{"compound": "β-Si3N4", "system": "point defect C_Si, overall spin moment 0 μB when the defect charge is 0, 1 μB when it is -1", "method": "DD-r²SCAN", "remark": "one charge is never the lowest (negative U); such values missed their lab check", "emission linewidth at 0 K for hole capture by the -1 charge state [eV]": 0.48}
{"compound": "monoclinic HfO2", "system": "point defect W_i, overall spin moment 1 μB when the defect charge is -3, 0 μB when it is -4", "method": "DFT-r2SCAN", "remark": "one charge is never the lowest (negative U); one charge would lose its carrier to a band; the host also self-traps holes; such values missed their lab check", "emission linewidth at 0 K for hole capture by the -4 charge state [eV]": 0.38}
{"compound": "MgO", "space_group": "No. 225", "system": "point defect H_i, overall spin moment 1 μB when the defect charge is 0, 0 μB when it is -1", "method": "HISS", "remark": "one charge is never the lowest (negative U); such values missed their lab check", "emission linewidth at 0 K for hole capture by the -1 charge state [eV]": 0.83}
{"compound": "rutile TiO2", "system": "point defect F_O, overall spin moment 0 μB when the defect charge is +1, 1 μB when it is 0", "method": "DD-r²SCAN", "remark": "depends on the cell's size; the host also self-traps holes; such values missed their lab check", "emission linewidth at 0 K for hole capture by the 0 charge state [eV]": 0.52}
{"compound": "zinc-blende GaP", "system": "point defect Ta_Ga, overall spin moment 1 μB when the defect charge is +1, 2 μB when it is 0", "method": "DFT-r2SCAN", "remark": "such values missed their lab check", "emission FWHM at 0 K for electron capture in charge state +1 [eV]": 0.13, "emission linewidth at 0 K for hole capture by the 0 charge state [eV]": 0.12}
{"compound": "HfZrO4", "space_group": "Pc", "system": "F on O's site next to interstitial H, on the O site with 1 Hf + 2 Zr neighbours at a mean 2.11 Å, net spin 1 μB at charge +1 and 0 μB at charge 0, in a metastable form at charge 0", "method": "DFT-r2SCAN", "remark": "one charge is never the lowest (negative U); the host also self-traps holes; such values missed their lab check", "emission linewidth at 0 K for hole capture by the 0 charge state [eV]": 0.47}
{"compound": "bixbyite In2O3", "space_group": "Ia-3", "system": "N on O's site next to a vacancy of In, on the In site with 6 O neighbours at a mean 2.19 Å, net spin 0 μB at charge +2 and 1 μB at charge +1", "method": "DD-r²SCAN", "remark": "it has rearranged away from the named sites; one charge is never the lowest (negative U); the host also self-traps holes; such values missed their lab check", "emission linewidth at 0 K for hole capture by the +1 charge state [eV]": 0.58}
{"compound": "wurtzite ZnO", "space_group": "P63mc", "system": "As on O's site, net spin 2 μB at charge +1 and 1 μB at charge 0", "method": "HISS", "remark": "such values missed their lab check", "emission linewidth at 0 K for hole capture by the 0 charge state [eV]": 0.38}
{"compound": "C", "space_group": "Fd-3m", "system": "vanadium (V, which isn't a vacancy) on C's site, net spin 1 μB at charge 0 and 2 μB at charge -1", "method": "HISS", "remark": "such values missed their lab check", "emission FWHM at 0 K for electron capture in charge state 0 [eV]": 0.18, "emission linewidth at 0 K for hole capture by the -1 charge state [eV]": 0.17}
{"compound": "zinc-blende GaAs", "space_group": "No. 216", "system": "point defect Cl_As, overall spin moment 0 μB when the defect charge is +2, 1 μB when it is +1", "method": "HISS", "remark": "one charge is never the lowest (negative U); such values missed their lab check", "emission linewidth at 0 K for hole capture by the +1 charge state [eV]": 0.23}
{"compound": "BN", "space_group": "No. 216", "system": "point defect V_B, overall spin moment 2 μB when the defect charge is -1, 1 μB when it is -2", "method": "DFT-HSE06", "remark": "such values missed their lab check", "emission linewidth at 0 K for hole capture by the -2 charge state [eV]": 0.54}
{"compound": "wurtzite AlN", "space_group": "No. 186", "system": "point defect Fe_Al, overall spin moment 4 μB when the defect charge is +1, 5 μB when it is 0", "method": "HISS", "remark": "such values missed their lab check", "emission FWHM at 0 K for electron capture in charge state +1 [eV]": 0.55}
{"compound": "4H-SiC", "space_group": "No. 186", "system": "(C_i + S_C) complex, at the h site of C, total magnetic moment 0 μ_B for q = +2 and 1 μ_B for q = +1", "method": "HISS", "remark": "it has rearranged away from the named sites; the pair isn't bound at some charges; such values missed their lab check", "emission linewidth at 0 K for hole capture by the +1 charge state [eV]": 0.36}
{"compound": "monoclinic ZrO2", "system": "point defect Ni_Zr, overall spin moment 1 μB when the defect charge is -1, 2 μB when it is -2", "method": "DFT-HSE06", "remark": "such values missed their lab check", "emission FWHM at 0 K for electron capture in charge state -1 [eV]": 0.63}
{"compound": "zinc-blende InP", "system": "point defect Bi_In, overall spin moment 1 μB when the defect charge is +1, 0 μB when it is 0", "method": "DD-r²SCAN", "remark": "such values missed their lab check", "emission FWHM at 0 K for electron capture in charge state +1 [eV]": 0.15, "emission linewidth at 0 K for hole capture by the 0 charge state [eV]": 0.14}
{"compound": "wurtzite BeO", "space_group": "P63mc", "system": "B on Be's site, net spin 1 μB at charge -2 and 0 μB at charge -3, in a metastable form at charge -3", "method": "HISS", "remark": "it has rearranged away from the named sites; one charge is never the lowest (negative U); such values missed their lab check", "emission linewidth at 0 K for hole capture by the -3 charge state [eV]": 0.88}
{"compound": "hexagonal La2O3", "system": "point defect O_i, spin magnetic moments of 0 and 1 μB in charge states 0 and -1, respectively, metastable in charge state -1", "method": "DFT-r2SCAN", "remark": "one charge is never the lowest (negative U); depends on the cell's size; the host also self-traps holes; such values missed their lab check", "emission linewidth at 0 K for hole capture by the -1 charge state [eV]": 0.46}
{"compound": "diamond cubic Si", "space_group": "Fd-3m", "system": "Au on Si's site next to N on Si's site, net spin 2 μB at charge 0 and 1 μB at charge -1", "method": "HISS", "remark": "the spin is unsure; such values missed their lab check", "emission FWHM at 0 K for electron capture in charge state 0 [eV]": 0.11, "emission linewidth at 0 K for hole capture by the -1 charge state [eV]": 0.13}
{"compound": "beta-Ga2O3", "space_group": "C2/m", "system": "Li on Ga's site next to a vacancy of O, on the Ga site with 6 O neighbours at a mean 2.00 Å and the O site with 3 Ga neighbours at a mean 1.87 Å, net spin 1 μB at charge -1 and 0 μB at charge -2, in a metastable form at charge -1", "method": "DFT-r2SCAN", "remark": "one charge is never the lowest (negative U); the host also self-traps holes; such values missed their lab check", "emission linewidth at 0 K for hole capture by the -2 charge state [eV]": 0.46}
{"compound": "alpha-quartz SiO2", "space_group": "No. 154", "system": "(F_i + Al_Si) complex, overall spin moment 1 μB when the defect charge is -1, 0 μB when it is -2", "method": "HISS", "remark": "it has rearranged away from the named sites; the pair isn't bound at some charges; such values missed their lab check", "emission FWHM at 0 K for electron capture in charge state -1 [eV]": 0.81, "emission linewidth at 0 K for hole capture by the -2 charge state [eV]": 0.66}
{"compound": "sphalerite (ZnS)", "system": "point defect P_S, overall spin moment 1 μB when the defect charge is 0, 0 μB when it is -1", "method": "DD-r²SCAN", "remark": "such values missed their lab check", "emission FWHM at 0 K for electron capture in charge state 0 [eV]": 0.31, "emission linewidth at 0 K for hole capture by the -1 charge state [eV]": 0.21}
{"compound": "sinoite (Si2N2O)", "system": "vanadium-for-silicon substitution, overall spin moment 1 μB when the defect charge is 0, 2 μB when it is -1", "method": "DFT-HSE06", "remark": "such values missed their lab check", "emission FWHM at 0 K for electron capture in charge state 0 [eV]": 0.61, "emission linewidth at 0 K for hole capture by the -1 charge state [eV]": 0.61}
{"compound": "HfSiO4", "space_group": "I41/amd", "system": "Ge on Hf's site, net spin 0 μB at charge 0 and 1 μB at charge -1", "method": "DFT-HSE06", "remark": "one charge is never the lowest (negative U); such values missed their lab check", "emission FWHM at 0 K for electron capture in charge state 0 [eV]": 0.69, "emission linewidth at 0 K for hole capture by the -1 charge state [eV]": 0.58}
{"compound": "sapphire (Al2O3)", "system": "point defect Mo_Al, overall spin moment 2 μB when the defect charge is -1, 1 μB when it is -2", "method": "DFT-HSE06", "remark": "such values missed their lab check", "emission linewidth at 0 K for hole capture by the -2 charge state [eV]": 0.70}